| formula | symmetry | case | method | remark | log10 of the vacancies per host atom needed to trap half of the P (100 °C) | log10 of the vacancies per host atom needed to trap half of the P (400 °C) | log10 of the vacancies per host atom needed to trap half of the P (800 °C) |
|---|---|---|---|---|---|---|---|
| TiN | Fm-3m | P trapped at a vacancy of Ti | r2SCAN+rVV10 on rescaled r2SCAN geometries | not checked against measurements; the small cell strains the interstitial, raising its energy | -72.8 | -40.5 | -25.6 |
| PtAl2 (platinum dialuminide) | Fm-3m | P at a vacancy trap on the Pt sublattice | RPBE on rescaled r2SCAN geometries | not checked against measurements; the lowest interstitial has a host atom off its site, which may take a high barrier to reach; in the undisturbed crystal it would dissolve less, bind to vacancies much more strongly and perhaps move faster | -33.0 | -18.2 | -11.3 |